Simulation summary

InGa5P5Sb (P3m1, trigonal), +1.2% biaxial strain in the (0001) plane by HSE06 hybrid DFT => volume 23 Å³/atom
Na2LiLu3S6 (C2/m, monoclinic) by vdW-DF-C09 => volume 21 Å³/atom
ZrTiRu2N4 (Pmmm, orthorhombic) by HSEsol => net magnetic moment 0.1 μB/atom
ordered Ga0.75Al0.25N (P-43m, cubic), +0.8% biaxial strain in the (001) plane by GGA-PBEsol (remark: without LO-TO splitting) => highest zone-center phonon frequency 688 cm-1
Ag2ZnGeSe2S2 (C2, monoclinic) by r2SCAN meta-GGA => formation energy -0.4 eV/atom
LaCoH6 (R-3m) by r2SCAN meta-GGA => volume 8 Å³/atom
AlTe (I4/mcm, tetragonal) by HISS => volume 28 Å³/atom
SrCuSi (P63/mmc) by r2SCAN meta-GGA (remark: doubtful: the average over energy may be far from the value at the Fermi level itself, and can even change the other way) => density of states within about 0.2 eV of the Fermi level 0.642 states/eV per atom
ZnGa2SnO6 (P-3m1, trigonal) by HSE06+D3(BJ) => mean electron effective mass 0.32 m_e
ZrWSn2S8 (C2/m) by GGA-PBEsol => density of states within about 0.4 eV of the Fermi level 0.380 states/eV per atom, shear modulus (Hill average) 22.37 GPa, Young's modulus (Hill average) 54.90 GPa, Poisson's ratio (Hill average) 0.227, longitudinal speed of sound in a polycrystal 3.678 km/s, transverse speed of sound in a polycrystal 2.186 km/s
LaFeCo2 (R-3m, rhombohedral) by HSE06 hybrid DFT => calculated band gap 0.0 eV
Ga2AlB2Sb5 (Cm, monoclinic) by GGA-PBEsol => shear modulus (Hill average) 41.73 GPa, Young's modulus (Hill average) 103.2 GPa, Poisson's ratio (Hill average) 0.237, Vickers hardness (empirical estimate) 6.301 GPa, longitudinal speed of sound in a polycrystal 4.674 km/s, transverse speed of sound in a polycrystal 2.745 km/s